DFT results

1. CuZrGe2 (space group P4/nmm, No. 129), (102) surface plane: r2SCAN work function φ 4.40 eV
2. Al3GaN4 (space group Cm, No. 8): HSE06 net magnetic moment μ 0.00 μ_B/atom
3. V8GaMg7O16 (space group P-1, No. 2): r2SCAN maximum local moment m_max 2.07 Bohr magnetons, saturation magnetic polarisation Js 0.00 T, absolute value of the spin polarization at EF 0.00 %, energy change from FM to the most stable non-FM ordering -246 meV per magnetic atom
4. Cu20O40As7P (space group P1, No. 1): r2SCAN+U formation energy per atom -1.14 eV atom⁻¹
5. InS (space group Pnnm, No. 58), Cd at the In position: the study of a defect (r2SCAN, against HSE06's band edges, with one trapped carrier's self-interaction removed) ΔEf of the defect at midgap under optimal growth conditions for its formation 0.85 eV
6. TaHfB2 (space group Amm2, No. 38), (001) surface plane: r2SCAN F adsorption energy (r2SCAN) -2.719 eV
7. Ga3CuAs2Te2 (space group P-4m2, No. 115), (114) surface plane: r2SCAN (remark: on (114), C next to Ga, O to As, at a higher saddle than the lowest, with the bond at 1.89 Å) transition-state energy ETS for dissociative adsorption of CO2 (r²SCAN) 2.24 eV
8. SmZn3P3 (space group P63/mmc): HSE06 with spin-orbit coupling where it matters, at 300 K (remark: without spin-orbit coupling) hole density-of-states effective mass (HSE06) 0.69 mₑ